DFT results

According to r²SCAN+SOC, HfTi<sub>2</sub>PtAu<sub>2</sub>Al<sub>3</sub> (Amm2) has a mean density of states in a window of roughly ±0.2 eV centred on E<sub>F</sub> of 0.381 states/eV per atom.

At the PBEsol level, Ta<sub>2</sub>WNbC<sub>4</sub> (Cmmm) shows a mean density of states in a window of roughly ±0.2 eV centred on E<sub>F</sub> of 0.338 states/eV per atom, a G<sub>Hill</sub> of 229.0 GPa, a polycrystalline Young's modulus (Hill) of 564.0 GPa, a ν (Hill average) of 0.232, a polycrystalline P-wave velocity of 7.036 km/s and a S-wave velocity of the polycrystalline material of 4.159 km/s.

At the r²SCAN level, La<sub>3</sub>AuGa<sub>2</sub> (P4/mmm) shows a mean density of states in a window of roughly ±0.2 eV centred on E<sub>F</sub> of 0.840 states/eV per atom.

According to r²SCAN, LaRhAs (I4<sub>1</sub>md) ((001) biaxial strain, ε = -1.5%) has a mean density of states in a window of roughly ±0.2 eV centred on E<sub>F</sub> of 0.504 states/eV per atom, a ΔE vs. the undeformed cell of 3.500 meV/atom and an average in-plane stress (σ<sub>xx</sub> + σ<sub>yy</sub>)/2 (tensile > 0) of -1.652 GPa.

According to r²SCAN, RuPtGa2 (P4/mmm) has a mean density of states in a window of roughly ±0.2 eV centred on E<sub>F</sub> of 0.260 states/eV per atom.

At the HSE06 level, NbIrP (P-62m) shows a mean density of states in a window of roughly ±0.2 eV centred on E<sub>F</sub> of 0.414 states/eV per atom.

According to SCAN, YScPd<sub>2</sub> (Fm-3m) (fixed YScCu<sub>2</sub> cell) has a mean density of states in a window of roughly ±0.2 eV centred on E<sub>F</sub> of 0.557 states/eV per atom and an avg. Fermi velocity v<sub>F</sub> of 7.126 10⁵ m/s.

At the HISS level, linzhiite (iron disilicide) ((001) biaxial strain, ε = -1.6%) shows a mean density of states in a window of roughly ±0.2 eV centred on E<sub>F</sub> of 0.203 states/eV per atom, an avg. Fermi velocity v<sub>F</sub> of 3.752 10⁵ m/s, a ΔE vs. the undeformed cell of 9.853 meV/atom and an average in-plane stress (σ<sub>xx</sub> + σ<sub>yy</sub>)/2 (tensile > 0) of -8.652 GPa.

At the HSE06 level, WNb3Si3Ge (Pm) shows a mean density of states in a window of roughly ±0.2 eV centred on E<sub>F</sub> of 0.362 states/eV per atom.

At the revTPSS level, Na<sub>3</sub>AgTe (P6<sub>3</sub>/m) (remark: doubtful) shows a mean density of states in a window of roughly ±0.2 eV centred on E<sub>F</sub> of 0.208 states/eV per atom.

At the LDA level, InHf<sub>2</sub>Ti (P4/mmm) shows a mean density of states in a window of roughly ±0.2 eV centred on E<sub>F</sub> of 0.908 states/eV per atom and an avg. Fermi velocity v<sub>F</sub> of 3.128 10⁵ m/s.

According to SOGGA, Mg<sub>3</sub>Er (Fm-3m) has a mean density of states in a window of roughly ±0.2 eV centred on E<sub>F</sub> of 2.023 states/eV per atom, an avg. Fermi velocity v<sub>F</sub> of 1.444 10⁵ m/s, a spin polarisation of the electronic states near the Fermi level of -80.67 % and a max. atomic spin moment m<sub>s</sub> of 2.449 Bohr magnetons.

At the HSE06+D3(BJ) level, Zr2SSeTe2 (P3m1) (+1.6% uniaxial strain along [11-20], other dimensions held) shows a mean density of states in a window of roughly ±0.2 eV centred on E<sub>F</sub> of 0.167 states/eV per atom, a ΔE vs. the undeformed cell of 2.248 meV/atom and a uniaxial normal stress (compression negative) of 1.760 GPa.

At the r²SCAN+D3(BJ) level, rock-salt InAs (Fm-3m) (-3% uniaxial strain along [110]) shows a mean density of states in a window of roughly ±0.2 eV centred on E<sub>F</sub> of 0.509 states/eV per atom, an avg. Fermi velocity v<sub>F</sub> of 7.998 10⁵ m/s and a uniaxial normal stress (compression negative) of -2.816 GPa.

According to r²SCAN+SOC, Ti6IrBi (Pm-3) (+1% biaxial strain in the (001) plane) has a mean density of states in a window of roughly ±0.2 eV centred on E<sub>F</sub> of 0.996 states/eV per atom.

At the HSE06 level, SiWO5 (Amm2) shows a mean density of states in a window of roughly ±0.2 eV centred on E<sub>F</sub> of 0.081 states/eV per atom.